Calculated properties

* tetragonal Rb2SCl4IBr (space group I4mm): r2SCAN (remark: doubtful) hole mass (harmonic mean over directions) 1.515 m_e
* orthorhombic CaLi2I4 (space group Cmmm): r2SCAN+D3(BJ) hole mass (harmonic mean over directions) 0.750 m_e
* Ti3Pt3GeSi2 (space group Imm2): HSE12s hole mass (harmonic mean over directions) 0.612 m_e, shear modulus (Hill average) 80.11 GPa, Young's modulus (Hill average) 210.2 GPa, Poisson's ratio (Hill average) 0.312, longitudinal speed of sound in a polycrystal 5.579 km/s, transverse speed of sound in a polycrystal 2.918 km/s
* Cs2Na2HgSb2 (space group R-3m): PBEsol hole mass (harmonic mean over directions) 1.079 m_e, elastic constant C11 19.19 GPa, elastic constant C12 6.29 GPa, elastic constant C13 7.95 GPa, elastic constant C33 29.67 GPa
* rhombohedral SnAgP (space group R3m): PBEsol hole mass (harmonic mean over directions) 0.294 m_e, shear modulus (Hill average) 17.46 GPa, Young's modulus (Hill average) 46.97 GPa, elastic constant C11 72.21 GPa, elastic constant C12 20.61 GPa
* Mg2SnSiP4 (space group I-4): GLLB-SC hole mass (harmonic mean over directions) 0.564 m_e
* triclinic InCuGeTe3Se (space group P1): r2SCAN hole mass (harmonic mean over directions) 0.241 m_e
* Rb2H4SeSI2 (space group Pmm2): PBEsol hole mass (harmonic mean over directions) 0.798 m_e, highest zone-centre vibration of the computed cell 2357 cm⁻¹, energy of mixing from RbH2SeI and RbH2SI in the Pmma structure 0.128 meV/atom
* La2ScSbTe6 (space group Cm): rVV10 hole mass (harmonic mean over directions) 0.704 m_e
* BiSbTe2Br2 (space group Pm): r2SCAN+D3(BJ) hole mass (harmonic mean over directions) 1.165 m_e
* monoclinic InBiNa2Se4 (space group P2/m): PBEsol hole mass (harmonic mean over directions) 0.681 m_e, shear modulus (Hill average) 22.93 GPa, Young's modulus (Hill average) 57.55 GPa, Poisson's ratio (Hill average) 0.255, longitudinal speed of sound in a polycrystal 3.510 km/s
* rhombohedral SbLaO3 (space group R3m): vdW-DF-cx hole mass (harmonic mean over directions) 1.208 m_e, highest zone-centre vibration of the computed cell 663.7 cm⁻¹
* La2I5Br (space group Amm2): r2SCAN+D3(BJ) hole mass (harmonic mean over directions) 0.660 m_e, highest zone-centre vibration of the computed cell 156.8 cm⁻¹, energy of mixing from LaI3 and LaBr3 in the Cmcm structure 3.263 meV/atom
* tetragonal CaSr2SbBr3 (space group P4/mmm): r2SCAN+D4 hole mass (harmonic mean over directions) 0.354 m_e
* rhombohedral IrAuSe2 (space group R-3m): PBEsol hole mass (harmonic mean over directions) 0.660 m_e
* tetragonal SnMg3Se4 (space group I-42m): r2SCAN hole mass (harmonic mean over directions) 0.744 m_e
* orthorhombic Ga2SeTe2 (space group Imm2): r2SCAN (remark: doubtful) hole mass (harmonic mean over directions) 0.425 m_e
* rhombohedral Ga2Zn2O5 (space group R3m): r2SCAN+D4 hole mass (harmonic mean over directions) 1.310 m_e
* Cu2CdI4 (space group I-42m): rMS-RPBEl hole mass (harmonic mean over directions) 0.729 m_e
* monoclinic Na3KCs2F6 (space group C2): r2SCAN (remark: doubtful) hole mass (harmonic mean over directions) 2.501 m_e
* MgCd3S2Te2 (space group Amm2): LDA hole mass (harmonic mean over directions) 0.211 m_e
* tetragonal Ca2TeF2 (space group I4/mmm): PBEsol hole mass (harmonic mean over directions) 0.499 m_e, shear modulus (Hill average) 31.05 GPa, Young's modulus (Hill average) 79.31 GPa, elastic constant C11 125.8 GPa, elastic constant C12 23.68 GPa
* monoclinic ordered In0.2Al0.8As0.2P0.2Sb0.6 (space group Cm): LDA (remark: doubtful) hole mass (harmonic mean over directions) 0.190 m_e
* triclinic Al4GaP4N (space group P1): r2SCAN+D3(BJ) hole mass (harmonic mean over directions) 0.461 m_e